Calculated properties

Task: estimate the GGA-PBEsol result for niobium nitride (NbN) [Fm-3m, no. 225] ([111] tensile deformation with full transverse and shear relaxation) (remark: in r2SCAN the structure is unstable, or nearly so, even before it's strained).
Answer: true tensile stress at 12.5% strain 21.7 GPa, true tensile stress at 15% strain 26.7 GPa, true tensile stress at 17.5% strain 33.5 GPa, true tensile stress at 20% strain 41.2 GPa, true tensile stress at 22.5% strain 49.2 GPa and true tensile stress at 25% strain 57.3 GPa

Q: What does r2SCAN meta-GGA give for ruthenium (Ru) [P63/mmc, no. 194] ([10-10] tensile deformation with full transverse and shear relaxation)?
A: The true tensile stress at 15% strain is 40.5 GPa, the true tensile stress at 17.5% strain is 40.3 GPa and the true tensile stress at 20% strain is 38.8 GPa.